{"formula": "AgHg2TcF6", "sg": "P2/m", "xc": "r2SCAN", "volume [Å³ per atom]": 18.2}
{"formula": "Th6Mn23-type Zr6Fe23", "sg": "Fm-3m", "xc": "r2SCAN", "site moments (Zr) [μB]": -0.66}
{"formula": "Y2AgHg", "sg": "Fm-3m", "xc": "r2SCAN", "electrons per atom (filled shells, Y 4d)": 2.2, "band centre from the Fermi level (filled shells, Y 4d) [eV]": -1.93, "electrons per atom (filled shells, Ag 4d)": 9.7, "band centre from the Fermi level (filled shells, Ag 4d) [eV]": -5.11, "electrons per atom (filled shells, Hg 5d)": 9.8, "band centre from the Fermi level (filled shells, Hg 5d) [eV]": -7.73}
{"formula": "Y3Cu4In7", "sg": "C2/m", "xc": "r2SCAN", "energy of formation [eV per atom]": -0.36}
{"formula": "Ba2AuTe3", "sg": "Cmcm", "xc": "r²SCAN+rVV10", "electrons per atom (filled shells, Ba 5p)": 6.0, "band centre from the Fermi level (filled shells, Ba 5p) [eV]": -13.09, "electrons per atom (filled shells, Au 5d)": 9.7, "band centre from the Fermi level (filled shells, Au 5d) [eV]": -4.04, "electrons per atom (filled shells, Te 5s)": 1.9, "band centre from the Fermi level (filled shells, Te 5s) [eV]": -10.39}
{"formula": "Y3ScAs4", "sg": "Cmmm", "xc": "r2SCAN", "permittivity at 633 nm (ε1)": 8.8, "permittivity at 633 nm (ε2)": 11}
{"formula": "C4H16Cl6N2Ti", "sg": "Pnnm", "xc": "r²SCAN+rVV10", "electron density of states mass [m_e]": 15, "effective density of conduction states at 300 K [per cm³]": 1.5e+21, "distance to the next conduction band [eV]": 0.00, "hole mass [m_e]": 3.5, "hole density of states mass [m_e]": 6.4, "effective density of valence states at 300 K [per cm³]": 4.1e+20}
{"formula": "CsMgInAs2", "sg": "C2/m", "xc": "r²SCAN+rVV10 shifted to the HSE06 gap", "refractive index at long wavelengths": 2.75, "electronic permittivity": 7.55, "refractive index at 589 nm": 3.05, "birefringence at long wavelengths": 0.238, "birefringence at 589 nm": 0.279, "onset of direct absorption at 1 per μm [eV]": 1.45}